crystal, case, functional, remark, result
clean RuAl(110), "O atom (in CO; bonded to C) of reacted Cr(CO)6 (split into C5CrO5 (on Al and Ru) and CO (on Al and Ru)), coverage = 1.00/nm2", RPBE ΔSCF on r2SCAN+rVV10 geometries, not checked against measurements; other products may be lower, ΔE_B(O 1s) relative to C-bonded O in Cr(CO)6 gas with the surface's pre-adsorption work function added -4.36 eV
bare W(110), "tetrakis(dimethylamido)hafnium adsorbed on a full inhibitor layer of benzaldehyde (bound by benzaldehyde → C7H5O* + ½ H2; 2.0 per nm²), less one molecule per cell,, 1.48 nm² cell", transition-state theory on rev-vdW-DF2//r2SCAN+rVV10, not checked against measurements; with estimated vibrations, Arrhenius activation energy for molecular desorption (250 °C) 1.99 eV; base-10 logarithm of the rate constant for desorption of the intact molecule in s⁻¹ at 150 °C -0.1; base-10 logarithm of the rate constant for desorption of the intact molecule in s⁻¹ at 250 °C 4.5; base-10 logarithm of the rate constant for desorption of the intact molecule in s⁻¹ at 350 °C 7.5
gaseous MgCp(NCO), name: (cyclopentadienyl)(isocyanato)magnesium, ωB97M-V without VV10//ωB97X-D3(BJ), not checked against measurements, mean electronic polarisability at zero frequency 13.7 Å3
gas-phase reaction BH2(OiPr) → BH + iPrOH, -, transition-state theory on CCSD(T)//PBE0-D3(BJ), not checked against measurements; the saddle lies below the separated products, log10 of the high-pressure-limit unimolecular rate constant k∞ in s⁻¹ at 200 °C -36.6; log10 of the high-pressure-limit unimolecular rate constant k∞ in s⁻¹ at 300 °C -27.7; log10 of the high-pressure-limit unimolecular rate constant k∞ in s⁻¹ at 400 °C -21.5
reaction Ir(acac)(CO)2(g) → Ir(s) + 3/2 C2H2(g) + 4 CO(g) + 2 H2(g), acac: acetylacetonate, rev-vdW-DF2, "this method missed its lab check, putting depositions too far uphill", ΔE_el for the reaction 8.03 eV; Gibbs free energy change at 200 °C for gaseous reactants and products each at 1 bar 2.69 eV; Gibbs free energy change at 300 °C for gaseous reactants and products each at 1 bar 1.74 eV; Gibbs free energy change at 400 °C for gaseous reactants and products each at 1 bar 0.80 eV
amorphous In-Ga-Zn-O (In:Ga:Zn = 2:1:2), "O atom (bonded to 2 Ga and 1 Zn; 3.00 Å from the defect) at an O vacancy holding one H (charge +1; as H on metal; the missing O was bonded to 1 In, 1 Ga and 2 Zn; nearest metals Zn at 2.0 Å, Zn at 2.0 Å, Ga at 2.2 Å, In at 2.9 Å and Zn at 3.1 Å)", LAK on r2SCAN geometries, such values missed their lab check; a learned potential made the glass; includes a lasting rearrangement of the glass, ¹⁷O NMR quadrupolar coupling parameter C_Q 5.21 MHz
β-Si3N4(0001) with NH2 and NH coverages of 6.0 and 6.0 nm⁻², "band of the C-H stretch of CH bonded to two C and Hf (5 modes per cell) at the reacting site after the step N-H* + HfCp(NMe2)3 → N-Hf(C5H5)(NMe2)2* + HNMe2, in-plane cell area of 1.5 nm²", r2SCAN+rVV10, not checked against measurements; the product may have lower forms, per-cell infrared absorption intensity for light polarized normal to the surface 3.6 km/mol
intermediate of the gas-phase reaction WCl5 + Si(OCH3)(OSiH3)3 → W(OSi(OSiH3)3)Cl4 + CH3Cl, "doublet, whose only reacting bonds are the old W-Cl and the new W-O; second reactant: a molecular model of a methoxy group; surface modeled: silica", PBE0-D3(BJ)//ωB97X-D3(BJ), not checked against measurements; strong spin-orbit coupling is left out, enthalpy at 298 K with respect to the infinitely separated reactants 46.2 kJ/mol